DFT results

Compound & Space group & System & Functional & Remark & E_form [eV atom⁻¹] & measured \\
\hline
tetragonal O2 Sc2 Se1 & No. 139 & - & SevenNet-0 (machine-learned potential) & - & -2.92 & - \\
orthorhombic Al1 As1 In1 P1 & No. 25 & - & DFT-PBEsol & - & -0.34 & - \\
monoclinic C2 Hf1 Ta1 & No. 12 & ordered, space group C2/m & rSCAN & doubtful: it includes the strain energy of another functional's geometry & -0.98 & - \\
trigonal S3 Se1 Sn1 W1 & No. 156 & - & PBE+D3(BJ) & - & -0.42 & - \\
orthorhombic Fe2 Pd1 Pt1 & No. 47 & - & PW91 & doubtful: it includes the strain energy of another functional's geometry & -0.16 & - \\
cubic perovskite LaScO3 & Pm-3m & - & PW91 & - & -3.58 & - \\
hexagonal Br1 F1 Sr1 & No. 194 & - & DFT-PBE & - & -3.06 & - \\
SnGeS2 & - & sheet & rev-vdW-DF2 & - & -0.42 & - \\
SnGeO4 & Pmmm & - & DFT-PBE & - & -1.55 & - \\
trigonal Mg3 S1 Se1 Te1 & No. 156 & - & PBE+D3(BJ) & doubtful: it includes the strain energy of another functional's geometry & -1.13 & - \\
tetragonal Au1 In1 O1 & No. 123 & - & RPBE & - & 0.04 & - \\
4H-SiC & No. 186 & initially P63mc, polymorph 2 & DFT (LDA) & doubtful: it includes the strain energy of another functional's geometry & -0.30 & formation enthalpy -66.6 kJ/mol (4H) \\
GaAlNP & P3m1 & - & DFT (LDA) & - & -0.66 & - \\
monoclinic Al6 As3 P1 Sb2 & No. 8 & - & DFT-PBE & - & -0.37 & - \\
Ir3Ga & P63/mmc & - & DFT-PBEsol & doubtful: it includes the strain energy of another functional's geometry & -0.02 & - \\
trigonal C8 Si7 Zr1 & No. 156 & - & DFT (r2SCAN) & - & -0.25 & - \\